Calculated properties

- V_O + NH complex near the a-Al$_{2}$O$_{3}$/a-InGaZnO$_{4}$ interface, depth in a-Al$_{2}$O$_{3}$ = 5.1 Å, relative to interface 1: r²SCAN (remark: one site in one model; the passivant doesn't stay bonded at the defect; not checked against measurements) energy released on binding a free NH radical (positive if bound), charge +1 throughout 4.22 eV
- V_O + NH complex near the a-SiO$_{2}$/a-InGaZnO$_{4}$ interface, depth in a-InGaZnO$_{4}$ = 1.3 Å, relative to interface 1: HSE (remark: one site in one model; not checked against measurements) energy released on binding a free NH radical (positive if bound), charge 0 throughout 4.94 eV